First-principles data

NaAgAl2S4 (I-4, #82), -2% (001) biaxial strain | PBEsol (remark: without LO-TO splitting) | ω_max(Γ) 438 1/cm
AgRhS2 (R-3m, #166) | PBEsol (remark: without LO-TO splitting) | ω_max(Γ) 405 1/cm
HfPbO4 (Cmmm, #65) | r2SCAN (remark: without LO-TO splitting) | ω_max(Γ) 726 1/cm
HfZrPtS6 (P3m1) | HSE06+D3(BJ) (remark: without LO-TO splitting) | ω_max(Γ) 377 1/cm
HfPdAgAl (F-43m, #216) | LDA (remark: without LO-TO splitting) | ω_max(Γ) 239 1/cm
Pb2SnBr6 (R-3m, #166) | LDA (remark: without LO-TO splitting) | ω_max(Γ) 161 1/cm
CaCdO2 (Pnma, #62) | MACE-MPA-0 (machine-learned potential) (remark: without LO-TO splitting) | ω_max(Γ) 535 1/cm
GeZr3C3Sn (Pmm2, #25) | r2SCAN+rVV10 (remark: without LO-TO splitting) | ω_max(Γ) 664 1/cm
Al2PSb (R3m), at 1 GPa | PBEsol (remark: without LO-TO splitting) | ω_max(Γ) 421 1/cm
CB4Cl6O (R3m, #160), P = 4.5 GPa | rVV10 (remark: without LO-TO splitting) | ω_max(Γ) 2136 1/cm
NiNb (P21/m, #11), with the lattice vectors of NiHf | r2SCAN (remark: without LO-TO splitting) | ω_max(Γ) 226 1/cm
Ba2In2O5 (Ima2), +1% biaxial strain in the (001) plane | r2SCAN (remark: without LO-TO splitting) | ω_max(Γ) 635 1/cm